tetragonal Sc2Y2Si2N (space group I4/mmm) was studied in LDA, where its E_form equals -1.3 eV per atom.
monoclinic Ga3AlPAsSb2 (space group Pm) was studied in PBEsol, where its bulk modulus B_0 equals 62 GPa.
Within SCAN, cubic RhNa2 (space group Fm-3m) (at 4 GPa) is found to have a density of electronic states g(E) within roughly 0.2 eV on either side of the Fermi level of 1.361 states/eV per atom, an average v_F of 1.340 10⁵ m/s, a spin polarization around the Fermi energy of -79.83 % and a largest local spin magnetic moment μ_spin of 0.761 Bohr magnetons.
Within HSE06, hexagonal Ti2Si (space group P6_3/mmc) (remark: doubtful: it includes the strain energy of another functional's geometry) is found to have an E_form of -0.7 eV per atom.
Within LDA, TaNbAu3 (space group Cmcm) (remark: doubtful: it includes the strain energy of another functional's geometry) is found to have an E_form of -0.1 eV per atom.
Within HSE12, hexagonal CuNaSe (space group P6_3/mmc) is found to have a computed lowest direct band-gap energy E_dir of 1.498 eV.
Within PBEsol, cubic Cu4RhNb (space group F-43m) is found to have a bulk resistivity × MFP, directional mean of 34.19 10⁻¹⁶ Ω m², a Poisson's ratio (Voigt–Reuss–Hill average) of 0.313, a longitudinal sound speed in the polycrystalline material of 5.763 km/s, an isotropic aggregate V_S of 3.007 km/s and a θ_D from elastic constants of 431.7 K.
Experiment gives unstrained ZnTe (sphalerite, F-43m) a band gap of 2.25 eV (at Γ). zinc telluride ((111) in-plane biaxial strain of +2.25%, no out-of-plane cell relaxation) was studied in MS2, where its computed lowest direct band-gap energy E_dir equals 1.326 eV.
rhombohedral Hg5Se4Te (space group R3m) (+1.2% uniaxial deformation along [0001]) was studied in r2SCAN (remark: without LO-TO splitting), where its ω_max(Γ) equals 171 1/cm.
monoclinic Cs4HFBr2 (space group P2/m) was studied in PBEsol, where its average electronic part of the relative permittivity equals 2.803 and its n_avg (long-wavelength limit, mean over directions) equals 1.674.
Within rVV10, triclinic As4S3O (space group P1) is found to have a bulk modulus B_0 of 25 GPa.
tetragonal InAgCa (space group I4/mmm) (at the lattice parameters of CaMgIn) was studied in r2SCAN, where its average nearest-neighbor distance equals 3.036 Å and its average distance from the Ag site to its 8 nearest neighbors equals 3.054 Å.
cubic NbTaSc6O2 (space group Fm-3m) was studied in WC (remark: doubtful: it includes the strain energy of another functional's geometry), where its E_mix (ref. Sc3NbO and Sc3TaO, both Pm-3m) equals -0.423 meV/atom.
tetragonal CaRbAs (space group P4/nmm) was studied in PBEsol, where its E_form equals -0.9 eV per atom.
Within r2SCAN, GeC (space group R-3m) (+1.5% biaxial strain in the (10-10) plane) is found to have an a of 3.231 Å, a unit-cell edge length c of 16.64 Å, a mass density of 5.551 g/cm³, an average nearest-neighbor distance of 1.793 Å, a shortest Ge nearest-neighbour distance of 2.002 Å and a longest center-to-vertex distance in the Ge coordination polyhedron of 2.016 Å.
Rh2ZnSi (space group P4/mmm) was studied in AM05, where its density of electronic states g(E) within roughly 0.2 eV on either side of the Fermi level equals 0.345 states/eV per atom and its average v_F equals 5.426 10⁵ m/s.
Within HSE06, cubic Al3MgO (space group Pm-3m) is found to have a computed band gap E_g of 0.0 eV.
Within PBEsol, trigonal W2InScO8 (space group P-3m1) (at 2 GPa) is found to have a lowest ω_opt(Γ) (< 0 if imaginary) of 15.14 1/cm, an average electronic part of the relative permittivity of 3.838, a n_avg (long-wavelength limit, mean over directions) of 1.959 and a birefringence Δn (n_e − n_o) of -0.102.
triclinic Al7Ru (space group P-1) was studied in r2SCAN, where its mass density equals 4.005 g/cm³, its average nearest-neighbor distance equals 2.684 Å, its a equals 4.755 Å, its b lattice parameter equals 4.887 Å, its unit-cell edge length c equals 5.493 Å and its average distance from the Ru site to its 12 nearest neighbors equals 2.742 Å.
monoclinic In3Hg2CdSb3O3 (space group Cm) was studied in r2SCAN, where its lowest ω_opt(Γ) (< 0 if imaginary) equals 27.37 1/cm.
Within r2SCAN, hexagonal NiSr (space group P6_3/mmc) (remark: without LO-TO splitting) is found to have an ω_max(Γ) of 286 1/cm.
Within r2SCAN+rVV10, trigonal GeGaSbSe (space group P3m1) is found to have an E_form of -0.3 eV per atom.
Ag2SnPbBr6 (space group Cm) (+1% biaxial strain in the (001) plane) was studied in r2SCAN, where its a equals 12.16 Å, its b lattice parameter equals 8.986 Å, its unit-cell edge length c equals 7.847 Å, its mass density equals 4.560 g/cm³, its average nearest-neighbor distance equals 2.741 Å and its shortest Br nearest-neighbour distance equals 2.639 Å.
In the lab, unstrained SnS2 (CdI2 type, P-3m1) shows a = 3.65, c = 5.89 Å. In the lab, unstrained SnS2 (hexagonal, P-3m1) shows a density of 4.5 g/cm³. 1T-tin disulfide (-0.8% uniaxial deformation along [11-20]) was studied in r2SCAN+D3(BJ), where its a equals 3.656 Å, its unit-cell edge length c equals 5.960 Å, its mass density equals 4.422 g/cm³, its average nearest-neighbor distance equals 2.562 Å, its shortest Sn nearest-neighbour distance equals 2.562 Å and its longest center-to-vertex distance in the Sn coordination polyhedron equals 2.573 Å.